According to RPBE on r2SCAN geometries, migration of the Ir interstitial in cubic niobium (Nb) (space group No. 229) (remark: not checked against measurements) has a solution energy at the highest saddle (against bulk Ir) of 1.96 eV. At the r²SCAN level, Ni migration by the interstitial mechanism in TaN (space group P-62m) (remark: not checked against measurements; may not be converged with the cell's size) shows a solution energy at the highest saddle (against bulk Ni) of 7.59 eV. According to optB86b-vdW on r2SCAN geometries, migration of the Li interstitial in hexagonal hafnium (Hf) (space group No. 194) (remark: not checked against measurements) has a solution energy at the highest saddle (against bulk Li) of 3.07 eV. At the r²SCAN level, migration of the Mg interstitial in hexagonal titanium diboride (TiB2) (space group No. 191) (remark: not checked against measurements; may not be converged with the cell's size) shows a solution energy at the highest saddle (against bulk Mg) of 12.56 eV. According to RPBE on r2SCAN geometries, migration of the Fe interstitial in hexagonal titanium (Ti) (space group No. 194) (remark: not checked against measurements) has a solution energy at the highest saddle (against bulk Fe) of 1.30 eV. At the PBEsol on r2SCAN geometries level, Rh migration by the interstitial mechanism in ZrB2 (space group P6/mmm) (remark: not checked against measurements; may not be converged with the cell's size) shows a solution energy at the highest saddle (against bulk Rh) of 10.41 eV.